Calculated properties

Compound & Space group & Method & Remark & Result \\
\hline
face-centered cubic Al(100)/orthorhombic OsP2(101) interface & - & r2SCAN+rVV10 & this method failed a lab check: work of separation & work of separation 2.75 J m-2 \\
1L-SrFI/1L-PtSe2 & - & r2SCAN+rVV10 & - & areal binding energy 10.8 meV/Å^2; vdW gap width 3.67 Å; interfacial dipole -0.134 eV \\
Pa-3 SrN2O6(111) on R-3m Bi2Se3(0001) & - & r2SCAN+rVV10 with HSE06 band edges & - & band offset VBM(SrN2O6) − VBM(Bi2Se3) -3.80 eV; band offset CBM(SrN2O6) − CBM(Bi2Se3) 1.76 eV \\
film of Yb3Si5 on BeTe(110) & - & r2SCAN with HSE06 band edges & this method failed a lab check: a barrier's change between two contacts on one III–V crystal; this method failed a lab check: a barrier's change between two nitrides or other such compounds on Si or Ge & φBn 1.94 eV; φBp 0.472 eV \\
cubic AlAs(111)A covered by orthorhombic RuGa2(001) & - & r2SCAN+rVV10 with HSE06 band edges & - & band offset VBM(RuGa2) − VBM(AlAs) 0.868 eV; band offset CBM(RuGa2) − CBM(AlAs) -0.522 eV \\
ZrCu2Al5 & I4/mmm & DFT (r2SCAN) & - & formation energy from the elements -0.37 eV per atom \\
R-3c GaF3(10-14) on F-43m GaAs(110) & - & r2SCAN+rVV10 with HSE06 band edges & - & band offset VBM(GaF3) − VBM(GaAs) -6.37 eV; band offset CBM(GaF3) − CBM(GaAs) 0.0834 eV \\
orthorhombic Sr3As4(110)/cubic BaZrO3(100) interface & - & r2SCAN+rVV10 & - & work of separation 0.966 J m-2; shortest nearest-neighbour distance across the interface 2.49 Å; interfacial dipole 0.571 eV \\